First-principles data

BEEF-vdW gives MgLiP (space group No. 129) a density of states within about 0.2 eV of the Fermi level of 0.058 states/eV per atom, a shear modulus (Hill average) of 47.22 GPa, a Young's modulus (Hill average) of 112.1 GPa, an elastic constant C11 of 144.6 GPa, an elastic constant C12 of 8.78 GPa and an elastic constant C13 of 27.66 GPa.
PBEsol gives NaH3NBr (space group No. 4) a volume of 16 Å³/atom.
r2SCAN+D3(BJ)-ATM predicts that C13H10N4O5 (space group No. 5) (biaxially strained by -3% in the (010) plane) has a hole mass (harmonic mean over directions) of 2.792 m_e, an energy relative to the unstrained cell of 2.234 meV/atom and a mean in-plane stress, positive in tension of -1.379 GPa.
r2SCAN+rVV10 predicts that CaTiSe3 (space group No. 221) has a density of states within about 0.2 eV of the Fermi level of 0.349 states/eV per atom.